Q: What does r2SCAN + Landauer transport give for Al at the Σ7 (321)[-111] symmetric tilt grain boundary in fcc Rh (substituting for Rh, 1.23 solute atoms per nm²) (remark: this method missed its lab check on pure metals' clean boundaries; may not be converged)?
A: The increase in resistance-area product over the clean boundary is -0.008 fΩ m², the RA is 0.495 fΩ m², the mean electron reflectivity is 53.4 % and the Landauer conductance per unit area is 1.078 ×10¹⁵ S/m².

Q: What does HISS give for a Br_O center in monoclinic hafnium(IV) oxide (P2₁/c) (O site, CN = 3 (Hf), d_avg = 2.08 Å, M = 1 μB (q = 0), 0 μB (q = -1)) (remark: such values missed their lab check)?
A: The Franck–Condon shift d_FC in charge state 0, from the geometry of charge state -1 is 0.76 eV, the S_HR in charge state 0, from the geometry of charge state -1 is 19, the effective phonon energy at charge 0, 0/-1 configuration coordinate is 31 meV, the Franck–Condon shift d_FC in charge state -1, from the geometry of charge state 0 is 0.62 eV, the S_HR in charge state -1, from the geometry of charge state 0 is 15 and the effective phonon energy at charge -1, 0/-1 configuration coordinate is 29 meV.

Q: What does r2SCAN+rVV10 give for a surface Si atom (bonded to 3 Si, and to C of the adsorbate; level with the adsorbate-free surface's top heavy atom) beside reacted CH2 (turned into CH3 (with H from the slab, on Si)) on Si(100)-(2×1), with one H on each dimer atom (coverage 0.85 per nm²) (remark: other products may be lower)?
A: The minimum Si–Si bond length is 2.36 Å, the longest Si–Si bond is 2.41 Å and the Si–C bond length to the adsorbate is 1.89 Å.

Q: What does scalar-relativistic r2SCAN give for an isolated pair of neutral S and Sn atoms (lowest electronic state found, relative to the separate atoms) (remark: not checked against measurements)?
A: The pair potential V(r) at r = 2 Å is -4.413 eV.

Task: estimate the PBE0-D3(BJ) result for gaseous LaFCl2.
Answer: dipole moment of the molecule, μ 2.84 D, ε_HOMO -8.71 eV, calculated frontier orbital energy gap 6.37 eV, zero-point energy (ZPE) 8.2 kJ/mol, S°_298 355 J/(mol K) and harmonic ν̃ of the most intense IR band 540 cm^-1

Q: What does r2SCAN+rVV10 give for the reaction B-C + H2 → B-H + H-C of one molecule with one B-C bond in amorphous Si₂₈B₂₄N₅₄C₈H₁₀ cell representing SiBCN with 8 at.% H (at one 1.42 Å bond picked for a low product, with the attacked B bonded to 1 N and 1 C, and the leaving C to 1 B and 2 Si at angles of 117° and 125° to the bond) (remark: the glass is a bond-switching model; this glass's gap and easiest reactions may be those of defects; the attacked bond doesn't fully break)?
A: The calculated supercell bandgap at the Γ point in the transition state is 2.21 eV and the calculated Γ-point band gap of the product supercell is 3.00 eV.

Q: What does LDA on r2SCAN+rVV10 geometries give for a substrate-free ZrO₂ film with a thickness of 5 cation layers, cut parallel to the (111) plane of the polar Pca21 crystal (polar c axis, -1.5% in-plane biaxial strain, unpassivated) (remark: not checked against measurements)?
A: The excess energy of the equally strained parent bulk over the zero-strain bulk monoclinic polymorph (P21/c) is 34.3 meV per cation and the vacuum level on the side the polarization points toward minus that on the opposite side is -1.81 eV.

Q: What does ωB97M-V/SMD//B3LYP-D4 give for the aqueous cleavage of the B-O bond of B(OH)2-OSi(OH)3 (a cluster model of borosilicate glass) by water (helped by ethylenediamine) (with 3 extra explicit water molecules and 1 M etchant, via an associative route) (remark: this method missed its lab check)?
A: The gas-phase electronic component of the free-energy barrier at 25 °C is 53.8 kJ/mol, the continuum solvation contribution to ΔG‡ at 25 °C is -8.5 kJ/mol, the ZPE contribution to ΔG‡ at 25 °C is -1.2 kJ/mol, the thermal enthalpy contribution to the Gibbs free energy of activation at 25 °C is -1.0 kJ/mol and the −TΔS‡ at 25 °C is 1.7 kJ/mol.

Task: estimate the DFT (r2SCAN) result for O interstitial in 3:2:1 (In:Ga:Zn) amorphous In-Ga-Zn oxide (at a site where it rests at charge 0 as a peroxide ion, with O bonded to Ga at 1.91 Å, In at 2.16 Å, and O bonded to Zn at 1.98 Å, Ga at 2.01 Å) (remark: a learned potential made the glass; not checked against measurements, and a related check on crystals missed; a single hole may be bound too weakly; one site in one model).
Answer: (0/-) charge transition level below the CBM 0.52 eV, (-/2-) charge transition level below the CBM 0.99 eV, (0/-) charge transition level above the VBM 0.84 eV and (-/2-) charge transition level above the VBM 0.37 eV

Task: estimate the transition-state theory on rev-vdW-DF2//r2SCAN+rVV10 result for HfI4 adsorbed on bare W(110) (1.13 nm² cell) (remark: this method missed its lab check on desorption).
Answer: Arrhenius parameter E_a of molecular desorption at 250 °C 4.81 eV, log10 of the first-order rate constant for molecular desorption in s⁻¹ at 150 °C -39.4, log10 of the first-order rate constant for molecular desorption in s⁻¹ at 250 °C -28.4, log10 of the first-order rate constant for molecular desorption in s⁻¹ at 350 °C -21.0 and log10 of the first-order rate constant for molecular desorption in s⁻¹ at 450 °C -15.6

Task: estimate the DFT-PBEsol result for the Al-rich anti-phase boundary on the (1 0 0) plane with translation vector 1/2[1 1̄ 1] in IrAl (CsCl structure) (remark: not checked against measurements).
Answer: γ_APB at μ_Al = μ_Al(elemental) 0.672 J/m²

Task: estimate the optB88-vdW//rev-vdW-DF2 result for N(CH₃)₂ transfer from adsorbed Al(N(CH₃)₂)3 to the Al/Co-terminated CoAl(110) surface to leave adsorbed Al(N(CH₃)₂)2 (remark: the same calculation in rev-vdW-DF2 missed its lab check; the program warned about an electronic state; the barrier may be far too high, as the path may not begin at the reactant's lowest pose).
Answer: activation energy (E_a) relative to the adsorbed reactant state 0.60 eV and TS energy vs. gas-phase reactant -2.07 eV

Task: estimate the ωB97M(2)//PBE0-D3(BJ) result for the gas-phase reaction SnH3F → SnH2 + HF (remark: not checked against measurements).
Answer: ΔH‡ (298 K), one step 217.3 kJ/mol

Q: What does LAK with a full core hole on r2SCAN geometries give for an O atom (neighbours In at 2.11 Å (which has 5 O), In at 2.15 Å (5 O), In at 2.27 Å (6 O), In at 2.36 Å (6 O)) in glassy In₂O₃ (defect-free, melt-quenched sample 1, broadened by 1 eV, energy scale aligned to the experimental peak of ZnO) (remark: not checked against measurements; a learned potential made the glass)?
A: The oxygen K-edge photoabsorption cross section at peak 1 of 4 is 0.94 Mb, the σ_peak (O K-edge, 2nd of 4 peaks) is 0.80 Mb, the O K-edge XAS peak height (absolute cross section, 3rd of 4 peaks) is 0.81 Mb and the cross section at the 4th of 4 maxima in the O K-edge XANES is 0.39 Mb.

Task: estimate the transition-state theory on rev-vdW-DF2//r2SCAN+rVV10 result for the reaction SiH3(NiPr2) → C6H16NSi* + H* (by C-H scission; SiH3(NiPr2) = (diisopropylamino)silane) on bare Mo(110) surface (surface cell area 1.12 nm², p = 10 Pa) (remark: this method missed its lab check on sticking probabilities; with estimated vibrations).
Answer: log10 of the first-order rate constant for reaction of the adsorbed species, in s⁻¹, at 250 °C 6.4

Q: What does DFT (r2SCAN) give for a-Al₂O₃/a-InGaZn₄O₇ interface with a nearby oxygen vacancy (5.2 Å into the amorphous Al2O3 from interface 1, total charge +1, reaction: H in the O vacancy → the vacancy + H on a nearby anion) (remark: one path at one site in one model; more than one step, with one saddle converged; the products have a lower arrangement; only H's modes are counted, with one too many at the saddle; not checked against measurements)?
A: The ZPE correction to the forward barrier (H) is 0.072 eV, the ΔZPE of the forward barrier for D is 0.051 eV, the ΔZPE‡_rev (H) is 0.002 eV, the ZPE correction to the reverse activation energy (D) is 0.002 eV, the reaction-energy shift from zero-point motion for ¹H is 0.070 eV and the change in reaction energy due to zero-point energy, deuterated is 0.049 eV.

Task: estimate the ωB97M-V//ωB97X-D3(BJ) result for electron-attachment-induced dissociation of gaseous GeF into Ge⁻ and a neutral fluorine atom (remark: not checked against measurements).
Answer: 0 K thermochemical threshold energy 4.12 eV

Q: What does B3LYP-D4/C-PCM give for the third intermediate in the aqueous cleavage of the Si-O bond of SiF3-OSiH3 (a cluster model of SiO2) by F⁻ (3 further explicit waters, etchant at 1 mol/L, associative path; at this point: adduct)?
A: The length of the Si–O bond to the leaving group is 1.965 Å.

Q: What does HSE06 (partly with r2SCAN force constants) + T-matrix and Boltzmann transport give for an Alᵢ center in magnesium monoxide (q = +3, without phonon-carrier scattering) (remark: the same calculation in r2SCAN missed its lab check on dopants that give free carriers; the defect's scattering is probably a little low)?
A: The threshold defect concentration (10% decrease in lattice thermal conductivity κ_lat, 300 K) is 1.2e+19 per cm³ and the threshold defect concentration (50% decrease in lattice thermal conductivity κ_lat, 300 K) is 1.5e+20 per cm³.

Task: estimate the rev-vdW-DF2 result for a single P-for-Ni substitution 0.1 Å under the mixed Ni–Si termination of NiSi(010) (phosphorus atom shifts off its nominal site on relaxing, crystal axes b < a < c) (remark: metastable, as a structure with a displaced host atom lies lower).
Answer: z(P) − z(top atoms of clean surface) 0.75 Å, shift of P from its lattice site 1.77 Å, minimum P–Si interatomic distance 2.22 Å, minimum P–Ni interatomic distance 2.46 Å, QTAIM charge of P -0.93 e and max. host atom displacement 0.28 Å

Q: What does hybrid DFT (HSE06) give for an In atom (bonded to 6 O at 2.09 to 2.38 Å; 5.1 Å into the amorphous In2O3 from the interface) in a stack of a-HfO₂-coated a-In₂O₃ (remark: one small model of the interface)?
A: The ground-state IAO charge of In is 1.22 e.

Q: What does r2SCAN with HSE06 band edges + a polaron self-interaction correction give for a Li_Si center in sinoite (disilicon dinitride oxide) (remark: an unsure finite-size correction; a charge may not be stable; such peaks were too low in GaN)?
A: The peak photon energy emitted if electron capture by the -2 charge state is radiative is 2.08 eV.

Task: estimate the PBEsol on r2SCAN+rVV10 geometries result for a 180° (112̄0) domain wall in the R3c phase of LiNb₀.₅₀₀Ta₀.₅₀₀O₃ (the Y wall, one random arrangement of 220 sites) (remark: not checked against measurements).
Answer: E_DW 103 mJ/m² and average domain wall migration barrier per unit area for a one-step advance of a flat wall 25 mJ/m²

Task: estimate the B3LYP-D4/C-PCM with no outer waters result for the [AsO₂(C₂H₃O₂)(OH)]⁻ anion in water (distorted tetrahedral, singlet, ligand bound by 1 carboxyl O; ligand, in any protonation state: acetate).
Answer: internuclear distance between the most positively charged H and the O bonded to it 0.974 Å, zero-point vibrational energy 184.0 kJ/mol and co-ordination number of the arsenic centre 4

Q: What does r2SCAN+rVV10//rev-vdW-DF2 give for SiOC(CH₃)(CHC(CH₃)(O))(a) fragmentation to acac(a) + Si(a) on (111)-oriented copper (acac: acetylacetonate) (remark: the same calculation in rev-vdW-DF2 missed its lab check)?
A: The activation energy (E_a) relative to the adsorbed reactant state is 0.71 eV.

Q: What does LAK on r2SCAN geometries give for an O atom (bonded to 1 In and 3 Zn; 2.93 Å from the defect) at an O vacancy holding one H (charge -1; as H on metal; the missing O was bonded to 1 In and 3 Zn; nearest metals Zn at 1.5 Å, Zn at 1.8 Å, In at 2.0 Å, Zn at 2.5 Å and Zn at 3.1 Å) in amorphous oxide of In and Zn in the atomic ratio 1:3 (remark: such values missed their lab check; a learned potential made the glass; it may ionize in a larger cell; metals trap two of the electrons, and in HSE06 such forms are almost never as stable as charge +1)?
A: The ¹⁷O QCC (C_Q) is -1.17 MHz.

Q: What does ωB97M-V//ωB97X-D3(BJ) give for dissociative ionization of gas-phase IrH(PF₃)₂ by electron impact to give Ir(PF₃)₂⁺ + H + 2e⁻ (remark: not checked against measurements)?
A: The 0 K thermochemical threshold energy is 10.76 eV.

Q: What does r2SCAN-D4//PBE0-D3(BJ) give for the gas-phase reaction V(NtBu)Et3 → V(NtBu)HEt2 + C2H4 (remark: not checked against measurements)?
A: The ΔH_rxn at 298 K is 134.1 kJ/mol.

Task: estimate the hybrid DFT (HSE06) result for an O vacancy with added H near the interface of SiO2 on the polar faces of 4H-SiC (0.9 Å into the amorphous SiO2 from interface 1, the Si face, (0001), of 4H-SiC against SiO2) (remark: one site in one model; the passivant doesn't stay bonded at the defect).
Answer: M_tot (spin) for charge state 0 1 μ_B, nearest-neighbor distance of the H atom, to Si, charge state 0 1.476 Å, IAO atomic charge of H for the defect in charge state 0 -0.11 e and Hirshfeld spin population of the most spin-polarized atom, C, charge state 0 0.65 μ_B

Q: What does transition-state theory on PBE0-D3(BJ) on r2SCAN+rVV10 geometries give for one CO2 molecule in amorphous Si₃₆O₇₅H₆ cell representing SiO₂ with one OH per six silicon atoms (remark: not checked against measurements; the glass is a bond-switching model; uncertain by an order of magnitude or more; a real film may be far more permeable; in some cells a lower path may be missing)?
A: The log10 P (P in mol m⁻¹ s⁻¹ Pa⁻¹, dilute gas, 200 °C, median of 5 cells) is -22.3 and the log10 P (P in mol m⁻¹ s⁻¹ Pa⁻¹, dilute gas, 400 °C, median of 5 cells) is -20.2.

Task: estimate the HISS result for a C_O center in monoclinic gallium sesquioxide (on O bonded to 3 Ga at 1.91 Å on average, magnetization 0 μB per cell at charge +4 and 1 μB per cell at charge +3, not the lowest-energy form at charge +4) (remark: it has rearranged away from the named sites; one charge is never the lowest (negative U); an unsure charge correction; such values missed their lab check).
Answer: Franck–Condon shift d_FC in charge state +4, from the geometry of charge state +3 1.71 eV, S_HR in charge state +4, from the geometry of charge state +3 45, effective phonon energy at charge +4, +4/+3 configuration coordinate 34 meV, Franck–Condon shift d_FC in charge state +3, from the geometry of charge state +4 1.63 eV, S_HR in charge state +3, from the geometry of charge state +4 39 and effective phonon energy at charge +3, +4/+3 configuration coordinate 37 meV

Task: estimate the r2SCAN+rVV10 result for the reaction O-H* + HfCp2Cl2 → O-Hf(C5H5)Cl2* + CpH (HfCp2Cl2 = dichlorobis(cyclopentadienyl)hafnium) at a full inhibitor layer of bis(dimethylamino)dimethylsilane (bound by SiMe2(NMe2)2 + H* → SiC4H12N* + C2H7N; 2.1 per nm²), less one molecule per cell, on amorphous SiO2 with 4.1 OH per nm² (1.45 nm² cell) (remark: one patch of a glass that a learned potential made; the reference layer relaxed to a lower form; the slab has a lower form).
Answer: reacting H-C distance at the transition state 1.33 Å, reacting Hf-O distance at the transition state 2.15 Å, reacting O-H distance at the transition state 1.30 Å, transition-state Hf···C separation, minimum of 5 reacting pairs 2.52 Å and transition-state Hf···C separation, maximum of 5 reacting pairs 3.59 Å